DFT results

| Crystal | System | Method | Remark | Result |
|---|---|---|---|---|
| dissociation of adsorbed cyclo[C(CH3)CH2CH2CH2CH] into adsorbed cyclo[C(CH3)CH2CH2CHCH] and adsorbed H on the Si-terminated (210) surface of HfSi (cell axes ordered b < c < a) | - | r²SCAN+rVV10//rev-vdW-DF2 | not checked against measurements | reaction energy (each species adsorbed separately) 0.48 eV |
| bond-breaking step HCOOH* → CHOH* + O* on iodine-precovered molybdenum (110), 5.3 I nm⁻² | 1.12 nm² cell | optB88-vdW//rev-vdW-DF2 | not checked against measurements | reaction energy (each species adsorbed separately) -0.97 eV |
| clean (10-10) surface of GaN | reaction H2O(g) → OH* + H* (dissociative adsorption; OH goes to the Ga atom and H to the N atom) at two top atoms that face each other across a trough (bare Ga and bare N), 1.32 nm² cell | RPBE//r²SCAN+rVV10 | not checked against measurements | reaction energy (from the separated reactants to the product) -1.55 eV |
| dissociation of adsorbed cyclo[CH(SiI3)CHCHCHCH] into cyclo[CH(SiI2)CHCHCHCH]* and I* on Co/Si-terminated CoSi2(110) | - | rev-vdW-DF2 | not checked against measurements | reaction energy (each species adsorbed separately) -1.48 eV |
| 4H-SiC(000-1) with one H on each top C atom | etch step (*Si)3CH + O(g) → (*Si)3C• + OH(g) (O• taking H), 0.98 nm² cell | r²SCAN+rVV10 | not checked against measurements; its electronic state is in doubt; on the hexagonally stacked one of this polytype's two terraces | reaction energy (from the separated reactants to the adsorbed products, before desorption) -0.74 eV; desorption energy of the gaseous product 0.42 eV |
| surface reaction CCCH(O)O_ads → HCOO_ads + C2_ads over Ir(100) | - | r²SCAN+rVV10//rev-vdW-DF2 | not checked against measurements | reaction energy (each species adsorbed separately) -0.69 eV |
| the reaction HI* → H* + I* on Si-terminated TaSi2(10-12) precovered with 7.9 Si per nm² | 1.53 nm² cell | r²SCAN+rVV10//rev-vdW-DF2 | not checked against measurements; the surface itself rearranges | reaction energy (each species adsorbed separately) -1.23 eV |
| the reaction Mo(OH)Cl4* + H* → MoCl4* + H2O* on Si-terminated Mo5Si3(110) | - | r²SCAN+rVV10//rev-vdW-DF2 | this method puts whole depositions too far uphill; a bond is so stretched that an adsorbate may be little more than its pieces | reaction energy (each species adsorbed separately) 0.73 eV |
| Langmuir–Hinshelwood step Co(tmeda)(CH3)Cl* + H* → Co(tmeda)Cl* + CH4* on Co(0001) | tmeda: tetramethylethylenediamine | RPBE//rev-vdW-DF2 | this method puts whole depositions too far uphill; a pose with a barely broken bond is lower | reaction energy (each species adsorbed separately) -1.14 eV |
| amorphous InGaZnO4 | reaction In-O + NH3 → In-NH2 + H-O of one molecule with one In-O bond, at one 2.09 Å bond picked for a low transition state, with the attacked In bonded to 5 O, and the leaving O to 1 Zn and 2 In at angles of 93° and 132° to the bond | r²SCAN on r²SCAN+rVV10 geometries | the same calculation in r2SCAN+rVV10 missed its lab check on reaction energies; a learned potential made the glass; other bonds change too; the search is unsure in glasses with a metal; includes a lasting rearrangement of the glass | reaction energy (from the free gas and the empty glass, negative if favourable) 0.60 eV |
| Si(110) with a monolayer of F (one on each outermost Si atom) | etch step H(g) → H (on the site's own Si), with none of the surface's bonds parted (the first reaction of H• near the Si-Si chain bond of (*Si)(*SiF)2SiF), 1.25 nm² cell | rev-vdW-DF2//r²SCAN+rVV10 | not checked against measurements | reaction energy (from the separated reactants to the product) -0.84 eV |
| reaction TiF4* + SiI3* → TiF3* + SiFI3* on Si-terminated C49-TiSi2(021) (axes a < c < b) | - | rev-vdW-DF2 | this method puts whole depositions too far uphill; the surface itself rearranges; an adsorbate has partly split | reaction energy (each species adsorbed separately) 0.23 eV |
| acac loss from adsorbed RhO(acac), giving RhO* + acac*, on Rh(100) | acac: acetylacetonate | rev-vdW-DF2 | this method puts whole depositions too far uphill | reaction energy (each species adsorbed separately) 0.32 eV |
| (0001) surface of InN, hydrogen-terminated away from the reaction site | reaction SiH3* + H* → SiH4(g) (recombinative desorption) at two neighbouring top atoms (In-SiH3 and In-H), H on three top atoms in four, 1.30 nm² cell | r²SCAN+rVV10 | not checked against measurements; its electronic state is in doubt | reaction energy (to the adsorbed products, before desorption) 0.66 eV; desorption energy of the gaseous product 0.49 eV |
| the reaction Mo(NH2)(PF3)5* → Mo(PF3)5* + NH2* on Mo/N-terminated β-Mo2N(001) | - | rev-vdW-DF2 | this method puts whole depositions too far uphill | reaction energy (each species adsorbed separately) -1.38 eV |
| borosilicate glass with four B to 15 Si (modelled as Si30B8O72) | reaction B-O + H2 → B-H + H-O of one molecule with one B-O bond, mean over 3 typical bonds | r²SCAN+rVV10 | this method missed its lab check on reaction energies; the glass is a bond-switching model; at some sites the attacked bond doesn't fully break | reaction energy (from the free gas and the empty glass, negative if favourable) 0.95 eV |